First-principles data

Formula & Symmetry & Functional & Result & measured \\
\hline
tetragonal La4Cu2O4S3 & I4/mmm & r²SCAN+rVV10 & energy of formation -2.73 eV/atom & - \\
hexagonal Ba3Hf2ZrO9 & P63/mmc & HSE & net moment 0.00 μB/atom & - \\
cubic CsPbBr3 & - & r²SCAN+rVV10 & computed band gap 1.89 eV & - \\
tetragonal AgF2 & P41212 & r²SCAN & energy of formation -1.31 eV/atom & AgF2 (Pbca): formation enthalpy = -364.9 kJ/mol (298 K) \\
monoclinic Ir2AsPS2 & P21 & HSE & computed band gap 2.35 eV & - \\
triclinic CuMn7O12 & P1 & r²SCAN & volume 9.9 Å³/atom & - \\
tetragonal CaGeP2 & I-42d & r²SCAN+rVV10 & volume 22.7 Å³/atom & - \\
monoclinic La8Fe2As9 & C2/m & r²SCAN & states at Fermi level 0.21 per eV per atom & - \\